Computed values

Q: What does DFT (r2SCAN) give for Tl2SnB6O12 in R-3?
A: The shear modulus G is 25 GPa and the elastic modulus (E) is 64 GPa.

Task: estimate the DFT (r2SCAN) result for Sr2CoMnSi2O10 in No. 4.
Answer: volumetric mass density 4.52 g/cm3, energy relative to the most stable decomposition products 102 meV/atom and cohesive energy per atom 5.61 eV per atom

Task: estimate the DFT (r2SCAN) result for CoNi3 in No. 164.
Answer: shear modulus G 105 GPa and elastic modulus (E) 272 GPa

Task: estimate the DFT (r2SCAN) result for ordered Cs0.5K0.5Si in No. 146.
Answer: net magnetic moment μ 0.00 μB/atom

Task: estimate the r²SCAN+rVV10 result for Ag2CdGeTe4 in No. 121.
Answer: compression modulus 46 GPa

Q: What does BEEF-vdW give for interstitial H in La7Pd3 in P63mc?
A: The binding energy Eb of one inserted H atom is 0.65 eV, the volume occupied by a single inserted H atom is 6.3 Å3 and the net cell magnetic moment change ΔM for one added H atom is 0.00 μB.

Task: estimate the DFT (r2SCAN) result for CuGa3P2S2 in No. 115.
Answer: V/N 19.4 Å^3/atom

Q: What does r²SCAN+rVV10 give for Cs3Ta18W12Sn2Sb4 in C2/m?
A: The volumetric mass density is 11.38 g/cm3, the energy relative to the most stable decomposition products is 127 meV/atom, the cohesive energy per atom is 7.03 eV per atom and the N(EF) is 0.68 per eV per atom.

Task: estimate the DFT (r2SCAN) result for NbSb in No. 194.
Answer: compression modulus 129 GPa

Task: estimate the hybrid DFT (HSE06) result for Tl2WO6 in P2/c.
Answer: theoretical smallest valence-to-conduction band separation at the same k-point 2.40 eV

Task: estimate the r²SCAN+rVV10 result for ScAlSiTe in No. 164.
Answer: volumetric mass density 4.01 g/cm3, energy relative to the most stable decomposition products 102 meV/atom, cohesive energy per atom 4.48 eV per atom and N(EF) 0.20 per eV per atom

Q: What does hybrid DFT (HSE06) give for Be13Se15 in No. 59?
A: The theoretical electronic band gap is 0.82 eV.